Compound; Symmetry; Case; Functional; Remark; Energy of substitution [eV]
Ta₄VMoC₄; P1̄; Zr replacing Ta (Zr(Ta)) (site 2 of 2), 1 in 12; HSE; doubtful: the cell isn't fully relaxed; -0.15
Ca₂Cu₄Si₃P; P4mm; Se replacing P (Se(P)), 1 in 4; HSE; -; -0.06
Mo₃ReS₄Se₄; Imm2; W replacing Mo (W(Mo)) (next to 4 S and 2 Se), 1 in 6; r2SCAN+rVV10; -; 0.33
Ta₄W₃Ir; Pmmm; Nb replacing Ta (Nb(Ta)) (next to 2 Ir and 6 W), 1 in 16; r2SCAN-L; doubtful: it includes the strain energy of another functional's geometry; 0.16
CdAl₄As₄Se; R3m; Ge replacing As (Ge(As)) (site 1 of 4), 1 in 16; vdW-DF-cx; doubtful: it includes the strain energy of another functional's geometry; 1.67
Ta₃B₄; Immm; Ru replacing Ta (Ru(Ta)) (7-fold site), 1 in 15; rev-vdW-DF2; doubtful: it includes the strain energy of another functional's geometry; 1.65
La₂CuGa₄Al₃; C222; Sn replacing Ga (Sn(Ga)) (site 2 of 3), 1 in 12; SG4; doubtful: it includes the strain energy of another functional's geometry; 0.69
PtSSe; -; I replacing Se (I(Se)) (site 3 of 4) in a sheet, 1 in 12; r2SCAN+SOC; doubtful: it includes the strain energy of another functional's geometry; 1.16
ScZrBi; I4/mmm; Ta substituting for Zr, 1 in 10; optB88-vdW; doubtful: it includes the strain energy of another functional's geometry; 0.98
PbSe₂; I4/mcm; Hf replacing Pb (Hf(Pb)), 1 in 8; PBEsol+SOC; doubtful: it includes the strain energy of another functional's geometry; -1.67
C15 NbCo₂; Fd3̄m; Bi replacing Nb (Bi(Nb)), 1 in 8; WC; doubtful: it includes the strain energy of another functional's geometry; 1.52
TaWGe; P31m; Ti replacing Ta (Ti(Ta)), 1 in 9; r2SCAN+SOC; doubtful: it includes the strain energy of another functional's geometry; -0.50
ScNbCo₄; F4̄3m; Pt replacing Co (Pt(Co)), 1 in 16; r2SCAN+rVV10; -; -0.99
bcc Ta; -; Sc on a lattice site (Sc(Ta)), 1 in 32; GGA-PBEsol; -; 0.79
Pt₄Cu₃Al; C2/m; Au replacing Pt (Au(Pt)), 1 in 16; LDA; doubtful: it includes the strain energy of another functional's geometry; 0.37
Ta₆Mo; R3̄m; Nb replacing Ta (Nb(Ta)) (next to 3 Mo and 11 Ta), 1 in 24; r2SCAN+SOC; doubtful: it includes the strain energy of another functional's geometry; 0.06
AgSe₂NbO₇; Cmcm; S replacing Se (S(Se)), 1 in 8; r2SCAN+D3(BJ); -; -0.98
SrAgCu₂Sb₂; P3̄m1; In replacing Sb (In(Sb)), 1 in 8; HSE; -; 0.47
Ti₂SiN; P6₃/mmc; Sn replacing Si (Sn(Si)), 1 in 8; PET-OMat-S (machine-learned potential); -; 0.92
Ta₂V₃Ni; R3̄m; Mo replacing Ta (Mo(Ta)), 1 in 8; GGA-PBEsol; -; 0.41
LaRhGa; P4/nmm; Pb replacing Ga (Pb(Ga)), 1 in 8; r²SCAN; -; 0.64
Pd₅Se₄; P2₁/c; I replacing Se (I(Se)) (site 1 of 2), 1 in 16; GGA-PBEsol; -; 0.45
W₂IrCo; P4/mmm; Ni replacing Co (Ni(Co)), 1 in 8; r²SCAN; -; -0.26
tetragonal AgInS₂; -; P replacing In (P(In)), 1 in 8; HSE; doubtful: it includes the strain energy of another functional's geometry; 3.10
Pt₄CuSe₈; R3̄m; S replacing Se (S(Se)) (3-fold site), 1 in 16; r2SCAN+SOC; doubtful: it includes the strain energy of another functional's geometry; 0.01
AgH₃NBr; P2₁/m; Hg replacing Ag (Hg(Ag)), 1 in 8; HSE; -; 1.07
alpha-Cu₃V₂O₈; -; substitutional B on the Cu site (5-fold site), 1 of 6 replaced; r²SCAN; -; -2.98
kesterite-type Cu₂ZnGeTe₄; -; Ca replacing Cu (Ca(Cu)) (site 2 of 2), 1 in 8; HSE; doubtful: it includes the strain energy of another functional's geometry; -1.23
β-Ti₃Au; Pm3̄n; Cr replacing Ti (Cr(Ti)), 1 in 24; GGA-PBEsol; -; 0.68
YRh₄Ga₆; P6̄m2; Cu replacing Rh (Cu(Rh)) (9-fold site), 1 in 12; r²SCAN; -; 1.34
Sr₂TiPbO₆; P2₁/c; F replacing O (F(O)) (site 2 of 3), 1 in 24; r²SCAN; -; -1.12
AgZn₇Ga₄; P3̄m1; Mg replacing Ag (Mg(Ag)), 1 in 4; r²SCAN; -; -0.16